Simulation summary

[MACE-MPA-0 (machine-learned potential)] ZrNiCuAl (P-6m2): c44 = 62.08 GPa, VRH Poisson's ratio = 0.291, aggregate compressional wave velocity VP = 5.886 km s⁻¹, transverse elastic wave velocity in the polycrystal = 3.198 km s⁻¹, Debye temperature (elastic) = 429.2 K
[r2SCAN+rVV10] rhombohedral dibismuth tritelluride, scandium substituting for bismuth (ScBi), 1 in every 14 substituted: ΔE_sub = -2.84 eV
[r2SCAN+rVV10] hexagonal WTaSSe3 (No. 187), vanadium substituting for tantalum, 1 in every 6 substituted: a = 3.339 Å, unit-cell parameter c = 25.75 Å, ⟨dNN⟩ (dopant site, 6-fold coordination) = 2.480 Å, change in cell volume per atom = -0.205 %
[HSE06] monoclinic ordered Cd0.75Zn0.25S0.75Se0.25 (No. 8), (010)-oriented surface, 10.2 Å thick film: specific surface energy = 0.31 J/m²